Calculated properties

According to r²SCAN, monoclinic Ag3RuF7 [Cm, no. 8] has a minimum ruthenium–fluorine bond distance d_min of 1.95 angstrom and a minimum silver–fluorine bond distance d_min of 2.37 angstrom.
According to r²SCAN+rVV10, Pa2O2Se2S [R-3m] has a minimum protactinium–oxygen bond distance d_min of 2.22 angstrom, a minimum protactinium–selenium bond distance d_min of 2.88 angstrom and a minimum oxygen–sulfur bond distance d_min of 2.94 angstrom.
At the r²SCAN level, orthorhombic Rh5IrPt6 [Immm, no. 71] shows a minimum iridium–platinum bond distance d_min of 2.73 angstrom, a minimum rhodium–platinum bond distance d_min of 2.73 angstrom and a smallest rhodium–rhodium separation d_min of 2.74 angstrom.
According to r²SCAN, Sc6GaAs2 [P-62m] has a minimum scandium–gallium bond distance d_min of 2.72 angstrom and a minimum scandium–arsenic bond distance d_min of 2.78 angstrom.
According to r²SCAN, SrNi2S4 [P21/m] has a smallest sulfur–sulfur separation d_min of 2.11 angstrom, a minimum nickel–sulfur bond distance d_min of 2.18 angstrom and a minimum strontium–sulfur bond distance d_min of 3.01 angstrom.
According to r²SCAN, monoclinic WRuPt4 [C2/m, no. 12] has a smallest platinum–platinum separation d_min of 2.69 angstrom, a minimum ruthenium–platinum bond distance d_min of 2.75 angstrom and a minimum tungsten–platinum bond distance d_min of 2.75 angstrom.
At the r²SCAN level, monoclinic MgCd(NO2)4·2H2O [C2/c, no. 15] shows a minimum hydrogen–oxygen bond distance d_min of 0.97 angstrom, a minimum nitrogen–oxygen bond distance d_min of 1.24 angstrom, a minimum magnesium–oxygen bond distance d_min of 2.01 angstrom and a minimum cadmium–oxygen bond distance d_min of 2.38 angstrom.
According to r²SCAN, monoclinic La4NiGe2 [P21/m, no. 11] has a minimum nickel–germanium bond distance d_min of 2.35 angstrom, a minimum lanthanum–nickel bond distance d_min of 2.54 angstrom and a minimum lanthanum–germanium bond distance d_min of 3.11 angstrom.
According to r²SCAN, monoclinic KAgRu2O8 [C2/m, no. 12] has a minimum ruthenium–oxygen bond distance d_min of 1.72 angstrom, a minimum silver–oxygen bond distance d_min of 2.26 angstrom and a minimum potassium–oxygen bond distance d_min of 2.64 angstrom.
According to r²SCAN, tetragonal KCe2CuS5 [I4/mcm, no. 140] has a minimum copper–sulfur bond distance d_min of 2.27 angstrom, a minimum cerium–sulfur bond distance d_min of 2.70 angstrom and a minimum potassium–sulfur bond distance d_min of 3.34 angstrom.
At the r²SCAN+rVV10 level, orthorhombic KZr2Se6 [Immm, no. 71] shows a smallest selenium–selenium separation d_min of 2.65 angstrom, a minimum zirconium–selenium bond distance d_min of 2.73 angstrom and a minimum potassium–selenium bond distance d_min of 3.36 angstrom.
According to r²SCAN+rVV10, trigonal Cs3K(TeO3)2 [P-3m1, no. 164] has a minimum tellurium–oxygen bond distance d_min of 1.86 angstrom, a minimum potassium–oxygen bond distance d_min of 2.70 angstrom and a minimum cesium–oxygen bond distance d_min of 3.07 angstrom.
According to r²SCAN, beta-VO(PO4) [Pnma] has a minimum phosphorus–oxygen bond distance d_min of 1.53 angstrom and a minimum vanadium–oxygen bond distance d_min of 1.57 angstrom.
At the r²SCAN level, monoclinic Mn2PdAu2 [C2/m, no. 12] shows a minimum manganese–palladium bond distance d_min of 2.72 angstrom and a minimum manganese–gold bond distance d_min of 2.74 angstrom.
At the r²SCAN level, FeIr6Zn [P4/mmm] shows a minimum iron–iridium bond distance d_min of 2.68 angstrom, a smallest iridium–iridium separation d_min of 2.68 angstrom and a minimum iridium–zinc bond distance d_min of 2.70 angstrom.
At the r²SCAN+rVV10 level, triclinic C12H8CuIN4 [P-1, no. 2] shows a minimum carbon–hydrogen bond distance d_min of 1.08 angstrom, a minimum carbon–nitrogen bond distance d_min of 1.16 angstrom, a smallest carbon–carbon separation d_min of 1.38 angstrom, a minimum copper–nitrogen bond distance d_min of 2.01 angstrom and a minimum copper–iodine bond distance d_min of 2.63 angstrom.